Calculated properties

VW4Ge2Si [I4/mcm], (110) surface | r2SCAN | E_surf: 2.06 J/m2
cubic Nd₃Ni₆Si₂(510) slab [Im-3m], non-spin-polarized | r2SCAN | E_surf: 1.48 J/m2